Calculated properties

Formula	Symmetry	Theory	Result
tetragonal ScIrPdIn	I-4m2, No. 119	LDA	wavenumber of the lowest-lying optical phonon at the Brillouin zone centre (negative if imaginary) 117.3 1/cm
V3Re2WP6	P-31m	SOGGA	density of states within about 0.4 eV of the Fermi energy 0.451 states/eV per atom; ΔH_mix relative to VWP2 (P-3m1) and VReP2 (P-3m1) -9.520 meV/atom